DFT results

When MoAl2B2 (Imm2) is calculated with PET-OMat-S (machine-learned potential), the formation energy per atom is 0.04 eV per atom.
When Y2MgSe4 (Fd-3m) is calculated with PBE, the lowest zone-centre optic mode frequency (negative when imaginary) is 47.38 cm⁻¹.
When CdSc2SnO6 (#187) (at 9 GPa) is calculated with r2SCAN+D3(BJ)-ATM, the volume per atom is 12.3 Å^3/atom.
When Hf3Zr2C5 (R-3m) (+1% uniaxial strain along [0001]) is calculated with PBEsol, the cell length a is 3.268 Å, the c is 40.51 Å, the D_calc is 10.34 g/cc, the avg. NN distance rNN is 2.317 Å, the smallest first-neighbour distance of zirconium is 2.331 Å and the maximum first-shell bond length around zirconium is 2.335 Å.
We ran LDA (VWN) on D022 NbAl3 and found that its DOS near EF (about ±0.2 eV) is 0.134 states/eV per atom.
When NbCoAl2 (#123) is calculated with PET-OMat-S (machine-learned potential), the modulus of rigidity (Hill average) is 72.80 GPa, the modulus of elasticity (Hill average) is 189.0 GPa, the elastic stiffness coefficient c11 is 217.7 GPa, the elastic stiffness coefficient c12 is 123.0 GPa, the elastic stiffness coefficient c13 is 118.9 GPa and the elastic stiffness coefficient c33 is 248.1 GPa.
When BaLu2Zr (P-6m2) is calculated with PBEsol, the D_calc is 7.950 g/cc, the avg. NN distance rNN is 3.266 Å, the cell length a is 3.463 Å, the c is 11.63 Å and the ⟨dNN⟩ (Lu site, 12-fold coordination) is 3.500 Å.
When Pb2ZrSnO6 (#8) is calculated with mBJ, the CBM effective mass is 0.47 m₀.